{"formula": "Ge–Ge bond rupture on H₂O attack in aqueous medium (germanium represented by the cluster GeH₂(GeH₃)–GeH₃)", "case": "pure water, 4 explicit water molecules added, direct reaction, no adduct formed", "xc": "LC-ωPBE-D3(BJ)/SMD//B3LYP-D4", "remark": "this method missed its lab check", "Gibbs free energy of the reactant complex relative to the separated reactants at 25 °C [kJ mol⁻¹]": 19.9, "Gibbs free energy of TS1 relative to the separated reactants (Ge-O formation, Ge-Ge cleavage, 2 H transfers) at 25 °C [kJ mol⁻¹]": 181.0, "ΔG(INT) relative to isolated reactants (bond cleaved, new group on central atom, T = 25 °C) [kJ mol⁻¹]": 179.7, "ΔG(separated reactants → product complex) at 25 °C [kJ mol⁻¹]": 41.7}
{"formula": "aqueous oxidation of the Si(OH)₂-Si back bond at an edge site of an H-capped Si10 cluster modelling silicon (100), by H₂O₂ with NH₃", "case": "3 additional explicit water molecules, 1 M preassociated etchant, stepwise oxidation", "xc": "r²SCAN-D4/SMD//B3LYP-D4", "remark": "this method missed its lab check", "Gibbs free energy of the reactant complex relative to the separated reactants at 25 °C [kJ mol⁻¹]": 5.6, "free energy of the Si–O bond-forming transition state TS1 relative to the isolated reactants at 25 °C [kJ mol⁻¹]": 36.4, "free energy of the adduct intermediate relative to the isolated reactants at 25 °C [kJ mol⁻¹]": 20.6, "ΔG‡ of TS2 for Si–O formation with Si–Si cleavage, O–O cleavage and H transfer at 25 °C, measured from the separated reactants [kJ mol⁻¹]": 9.3, "ΔG(separated reactants → product complex) at 25 °C [kJ mol⁻¹]": -503.0}
{"formula": "Si–N bond cleavage in the silicon nitride cluster model Si(NHSiH₃)(OH)₂-NHSiH₃ by HF with HCl in aqueous solution", "case": "associative reaction path, 1 M etchant as a preformed complex, 3 added explicit waters", "xc": "r²SCAN-D4/SMD//B3LYP-D4", "remark": "this method missed its lab check", "Gibbs free energy of the reactant complex relative to the separated reactants at 25 °C [kJ mol⁻¹]": 0.7, "Gibbs activation energy ΔG‡ of TS1 measured from the separate reactants (3 H transfers with formation of the Si-F bond, 25 °C) [kJ mol⁻¹]": 25.1, "free energy of the adduct intermediate relative to the isolated reactants at 25 °C [kJ mol⁻¹]": -23.3, "ΔG of TS2 vs. separated reactants (Si–N cleavage, 25 °C) [kJ mol⁻¹]": -11.6, "ΔG(separated reactants → product complex) at 25 °C [kJ mol⁻¹]": -67.9}
{"formula": "aqueous-phase scission of the silicon–oxygen bond in Si(OSiH₃)F₂-OSiH₃ (a molecular model for SiO₂) by the OH⁻ ion", "case": "4 extra explicit H2O, [etchant] = 1 M, associative pathway", "xc": "PBE0-D3(BJ)/SMD//B3LYP-D4", "remark": "this method missed its lab check", "Gibbs free energy of the reactant complex relative to the separated reactants at 25 °C [kJ mol⁻¹]": 35.6, "Gibbs energy of activation for TS1 measured from the separated reactants (Si-O formation and H transfer, 25 °C) [kJ mol⁻¹]": 38.5, "free energy of the adduct intermediate relative to the isolated reactants at 25 °C [kJ mol⁻¹]": -41.9, "ΔG of TS2 vs. separated reactants (Si–O cleavage, 25 °C) [kJ mol⁻¹]": 17.3, "ΔG(separated reactants → product complex) at 25 °C [kJ mol⁻¹]": -34.1}
{"formula": "the aqueous cleavage of the Si-Si bond of SiH2F-SiH3 (a cluster model of silicon) by F⁻ with NH4⁺", "case": "3 further explicit waters, etchant at 1 mol/L, its parts already together, associative path", "xc": "ωB97M-V/C-PCM//B3LYP-D4", "remark": "this method missed its lab check", "Gibbs free energy of the reactant complex relative to the separated reactants at 25 °C [kJ mol⁻¹]": 27.0, "Gibbs free energy at 25 °C of adduct intermediate Int1 referenced to the infinitely separated reactants [kJ mol⁻¹]": -0.6, "Gibbs energy of the second transition state relative to the separated reactants (Si-O forms and Si-Si breaks, 25 °C) [kJ/mol]": 63.6, "Gibbs free energy of the second intermediate (bond cleaved, new group on the central atom) relative to the separated reactants at 25 °C [kJ mol⁻¹]": 48.9, "G_rel of the 3rd TS (2 H transfers, T = 25 °C, separated reactants as reference) [kJ mol⁻¹]": 54.4, "ΔG(separated reactants → product complex) at 25 °C [kJ mol⁻¹]": -111.0}
{"formula": "cleavage of the SiH₂-Si backbond by NH₂O⁻ in water on an edge of the H-capped Si10 cage model of Si(100)", "case": "3 extra explicit H2O, [etchant] = 1 M, associative pathway", "xc": "ωB97M-V/C-PCM//B3LYP-D4", "remark": "this method missed its lab check", "Gibbs free energy of the reactant complex relative to the separated reactants at 25 °C [kJ mol⁻¹]": 25.1, "free energy of the Si–O bond-forming transition state TS1 relative to the isolated reactants at 25 °C [kJ mol⁻¹]": 24.0, "Gibbs free energy at 25 °C of adduct intermediate Int1 referenced to the infinitely separated reactants [kJ mol⁻¹]": -3.8, "ΔG(separated reactants → TS2) for Si–Si bond cleavage at 25 °C [kJ mol⁻¹]": 29.8, "Gibbs free energy of the second intermediate (bond cleaved, new group on the central atom) relative to the separated reactants at 25 °C [kJ mol⁻¹]": -1.6, "INT3 free energy at 25 °C referenced to infinitely separated reactants (after bond scission, with a new group on the reaction center) [kJ mol⁻¹]": 30.0}
{"formula": "the aqueous cleavage of the Ga-N bond of Ga(OH)F(H2O)-NHGa(OH)2(H2O) (a cluster model of GaN) by F⁻", "case": "3 further explicit waters, etchant at 1 mol/L, a path on which the metal first binds the new group", "xc": "ωB97M-V/SMD//B3LYP-D4", "remark": "this method missed its lab check; includes the metal's uptake of water; the metal may hold too few waters; forms with a further bridge, which can be much lower, were left out", "Gibbs free energy of the reactant complex relative to the separated reactants at 25 °C [kJ mol⁻¹]": 9.2, "free energy of the Ga–F bond-forming transition state TS1 relative to the isolated reactants at 25 °C [kJ mol⁻¹]": 19.7, "ΔG(INT) relative to isolated reactants (bond unbroken, new metal-bound group other than H₂O, T = 25 °C) [kJ mol⁻¹]": -8.6, "ΔG of TS2 vs. separated reactants (Ga–N cleavage, 25 °C) [kJ mol⁻¹]": 43.3, "ΔG(separated reactants → product complex) at 25 °C [kJ mol⁻¹]": -26.0}
{"formula": "hydrolytic splitting of the Ge–Ge bond of the Ge model cluster GeH₂(OH)-GeH₃ in water with the help of NH₃", "case": "3 extra explicit H2O, [etchant] = 1 M, associative pathway", "xc": "LC-ωPBE-D3(BJ)/SMD//B3LYP-D4", "remark": "this method missed its lab check", "Gibbs free energy of the reactant complex relative to the separated reactants at 25 °C [kJ mol⁻¹]": 19.7, "Gibbs free energy at 25 °C of adduct intermediate Int1 referenced to the infinitely separated reactants [kJ mol⁻¹]": 54.5, "ΔG(separated reactants → TS2) for Ge–Ge bond cleavage at 25 °C [kJ mol⁻¹]": 118.0, "Gibbs free energy of the second intermediate (bond cleaved, new group on the central atom) relative to the separated reactants at 25 °C [kJ mol⁻¹]": 103.2, "TS3 free energy referenced to the free reactants (H transfer, 25 °C) [kJ mol⁻¹]": 119.8, "ΔG(separated reactants → product complex) at 25 °C [kJ mol⁻¹]": 14.5}
{"formula": "Si–Si bond cleavage in the silicon cluster model SiH(SiH₃)(OH)-SiH₃ by HF and H₃O⁺ in aqueous solution", "case": "associative reaction path, 1 M etchant as a preformed complex, 3 added explicit waters", "xc": "ωB97M-V/C-PCM//B3LYP-D4", "remark": "this method missed its lab check", "Gibbs free energy of the reactant complex relative to the separated reactants at 25 °C [kJ mol⁻¹]": 25.8, "Gibbs energy of activation for TS1 measured from the separated reactants (Si-F formation and H transfer, 25 °C) [kJ mol⁻¹]": 94.6, "Gibbs free energy at 25 °C of adduct intermediate Int1 referenced to the infinitely separated reactants [kJ mol⁻¹]": 79.5, "G(INT2, adduct) − G(separated reactants) at 25 °C [kJ mol⁻¹]": 23.7, "Gibbs energy of the third transition state relative to the separated reactants (Si-Si breaks and 2 H transfers, 25 °C) [kJ/mol]": 132.3, "ΔG(separated reactants → product complex) at 25 °C [kJ mol⁻¹]": -99.5}
{"formula": "HF-containing peracetic acid (aq) oxidation of the Si-Ge bond of SiH(GeH₃)(OH)-GeH₃ (SiGe cluster model)", "case": "3 additional explicit water molecules, 1 M preassociated etchant, stepwise oxidation", "xc": "LC-ωPBE-D3(BJ)/SMD//B3LYP-D4", "remark": "this method missed its lab check", "Gibbs free energy of the reactant complex relative to the separated reactants at 25 °C [kJ mol⁻¹]": 15.7, "Gibbs energy of activation for TS1 measured from the separated reactants (Si-O formation and H transfer, 25 °C) [kJ mol⁻¹]": 73.1, "free energy of the adduct intermediate relative to the isolated reactants at 25 °C [kJ mol⁻¹]": 72.1, "Gibbs energy of the second transition state relative to the separated reactants, Ge-O forms, Si-Ge breaks, O-O breaks and 2 H transfers, 25 °C [kJ mol⁻¹]": 95.1, "ΔG(separated reactants → product complex) at 25 °C [kJ mol⁻¹]": -440.1}
{"formula": "the aqueous cleavage of the Si-O bond of Si(CH3)2(OH)-OH (a cluster model of a low-k organosilicate) by OH⁻", "case": "3 further explicit waters, etchant at 1 mol/L, associative path", "xc": "ωB97M-V/SMD//B3LYP-D4", "remark": "this method missed its lab check", "Gibbs free energy of the reactant complex relative to the separated reactants at 25 °C [kJ mol⁻¹]": 2.1, "free energy of the Si–O bond-forming transition state TS1 relative to the isolated reactants at 25 °C [kJ mol⁻¹]": 61.4, "free energy of the adduct intermediate relative to the isolated reactants at 25 °C [kJ mol⁻¹]": 55.0, "ΔG of TS2 vs. separated reactants (Si–O cleavage, 25 °C) [kJ mol⁻¹]": 61.7, "ΔG(separated reactants → product complex) at 25 °C [kJ mol⁻¹]": -0.1}
{"formula": "the aqueous cleavage of the Si-O bond of Si(OH)3-OH by H3PO4", "case": "no further explicit waters, etchant at 1 mol/L, associative path", "xc": "DLPNO-CCSD(T)/CBS//B3LYP-D4 plus ωB97M-V/SMD solvation", "remark": "this method missed its lab check", "Gibbs free energy of the reactant complex relative to the separated reactants at 25 °C [kJ mol⁻¹]": 15.6, "Gibbs energy of activation for TS1 measured from the separated reactants (Si-O formation and H transfer, 25 °C) [kJ mol⁻¹]": 65.1, "Gibbs free energy at 25 °C of adduct intermediate Int1 referenced to the infinitely separated reactants [kJ mol⁻¹]": 35.7, "G(INT2, adduct) − G(separated reactants) at 25 °C [kJ mol⁻¹]": 33.4, "ΔG of TS2 vs. separated reactants (Si–O cleavage, 25 °C) [kJ mol⁻¹]": 35.3, "ΔG(separated reactants → product complex) at 25 °C [kJ mol⁻¹]": 3.1}